S-site-doped 2H-MoS2 (P63/mmc) with an atomic ratio O/(S + O) of 1% (3.7×10²⁰ cm⁻³), layered crystal in bulk form, neutral dopant superlattice, r2SCAN+rVV10 cell parameters of the undoped host, SOC excluded / r²SCAN on r²SCAN+rVV10 geometries (remark: not checked against measurements) / energy of the conduction valley at K relative to the band edge (undoped host) 0.065 eV / change on doping in the energy of the conduction valley at K relative to the band edge -0.034 eV